First-principles data

Calculations on trigonal Ag2SrTe2 [P-3m1] with DFT (PBEsol) (remark: doubtful: the cell is unstable against strain in DFT) yield an elastic constant C11 of 70.52 GPa, an elastic constant C12 of 39.33 GPa, an elastic constant C13 of 34.23 GPa, an elastic constant C33 of 68.29 GPa and an elastic constant C44 of -19.69 GPa.
Calculations on Ni2Co3 [I4/mmm] with PET-OMat-S (machine-learned potential) yield an elastic constant C11 of 145.9 GPa, an elastic constant C12 of 251.7 GPa, an elastic constant C13 of 145.6 GPa, an elastic constant C33 of 305.9 GPa and an elastic constant C44 of 124.0 GPa.
With DFT (PBEsol), we obtain for tetragonal magnesium telluride [P42/mnm] (remark: doubtful: the cell is unstable against strain in DFT) an elastic constant C11 of 25.48 GPa, an elastic constant C12 of 36.65 GPa, an elastic constant C13 of 29.51 GPa, an elastic constant C33 of 58.54 GPa and an elastic constant C44 of 9.30 GPa.
Calculations on TiZrIn [I4mm] with DFT (PBEsol) (remark: doubtful: the cell is unstable against strain in DFT) yield an elastic constant C11 of 101.7 GPa, an elastic constant C12 of 133.9 GPa, an elastic constant C13 of 99.21 GPa, an elastic constant C33 of 125.1 GPa and an elastic constant C44 of 98.07 GPa.